{"compound": "barium zirconium nitride (BaZrN2)", "space_group": "I-42d, #122", "method": "SevenNet-l3i5 (machine-learned potential)", "remark": "doubtful: it relaxed to a cell whose proportions differ from the given one's by over 8%", "formation energy from the elements [eV per atom]": -1.20}
{"compound": "Ba-Ca compound Ba5Ca", "space_group": "P4/mmm, #123", "method": "vdW-DF2", "remark": "doubtful: it includes the strain energy of another functional's geometry", "formation energy from the elements [eV per atom]": 0.02}